Simulation summary

ordered Al0.5Ga0.5Cl3, Hg(Ga) center in a sheet, substitution level 1/4
functional: PBEsol
E_vac − EF: 7.4 eV

In2PAs, (11-20) film, about 10 Å thick ({110} on the underlying cubic axes), with Al for the outermost In
functional: PBEsol
E_vac − EF: 4.8 eV

rocksalt InN, (001) facet, 9.3 Å thick layer
functional: revPBE
remark: doubtful
E_vac − EF: 4.0 eV

RuNi2Si6 (I4/mmm), (100) surface, 3.9 Å film
functional: PBEsol
E_vac − EF: 4.5 eV

ordered W0.5Mo0.5Te2, atomically thin sheet
functional: r2SCAN+rVV10
E_vac − EF: 4.6 eV

monoclinic Al2Ga4Sb3As3 (#8), (010) facet, 6.3 Å thick layer
functional: PBEsol
remark: doubtful
E_vac − EF: 4.8 eV

monoclinic zirconium titanium vanadium carbide Zr3Ti2VC6 (#12), (010) facet, 9.6 Å thick layer
functional: r2SCAN
E_vac − EF: 3.1 eV

hcp Zn (P63/mmc), (10-11) surface, 8.3 Å film
functional: LDA
E_vac − EF: 4.4 eV
measured: Zn (hcp, P63/mmc): work function 4.3 eV

Rh2O3 (R-3c), (0001) surface, 4.7 Å film
functional: WC
E_vac − EF: 5.2 eV

RuCoSi2 (P21), (100) surface, 13.8 Å film
functional: PBE
E_vac − EF: 4.4 eV

tetragonal cesium strontium bismuth antimonide Cs5Sr2BiSb2 (#107), (100) facet, 9.0 Å thick layer
functional: PBEsol
remark: doubtful: the cell's symmetry or starting geometry may have kept it from a lower structure
E_vac − EF: 2.0 eV

orthorhombic hafnium tantalum carbide Hf2TaC3 (#71), (010) facet, 9.1 Å thick layer
functional: rev-vdW-DF2
E_vac − EF: 3.8 eV